Compound	Symmetry	Case	Method	Calculated band gap Eg [eV]
NbMo₄ (100)	I4/m	3.5 Å thick film	r²SCAN+rVV10	0.00
YRh2Ga2	-	(100) film, about 8 Å thick (on the ordered crystal's own axes)	OFR2	0.00
NiCu5	C2/m	(100) surface, 15.0 Å film	r2SCAN meta-GGA	0.00
Cd₃Zn₃S₂Se₄	Pm	-	HSE06 hybrid DFT	1.76